Compound  Symmetry  System  Theory  Result
tetragonal HgCuLiSiS4  I-4  -  DFT-LDA  compression modulus 72 GPa
tetragonal AgPdK5O2  P4/mmm  +2% strain applied along the [001] axis  r2SCAN meta-GGA  atomic volume 29.4 Å^3/atom
tetragonal AlIn2YAs4  I4/mmm  -  DFT (PBEsol)  atomic volume 22.1 Å^3/atom
orthorhombic InHgPdPt  Pmmm  at a pressure of 4 GPa  DFT (PBEsol)  mean density of states in a window of roughly ±0.2 eV centred on EF 0.432 states/eV per atom; average Fermi velocity 6.656 10⁵ m/s
monoclinic RhCrV2Ta2  P2/m  -  HSE06 hybrid DFT  mean density of states in a window of roughly ±0.4 eV centred on EF 0.447 states/eV per atom
cubic W3Co  Fm-3m  -  EAM (force field)  lowest q = 0 optical phonon frequency ν_opt (minus sign if imaginary) 176.9 cm⁻¹
tetragonal ordered LaYO2I1.5Br0.5  I4mm  -  r2SCAN+D3(BJ)  formation enthalpy -3.25 eV per atom
β-USi2  P6/mmm  -  MS-B86bl  calculated band gap 0.00 eV